We ran r2SCAN+rVV10 on initially clean bixbyite Y<sub>2</sub>O<sub>3</sub>(111) with 1.5 O atoms per nm² each replaced by 2 Cl (cell area 1.94 nm²) (remark: from a provisional projection) and found that its mean Cl-Y ICOHP for added Cl bonded to 3 Y is -2.29 eV and its ICOBI-derived mean bond order of Cl–Y bonds formed by added Cl having 3 Y in the first coordination shell is 0.33.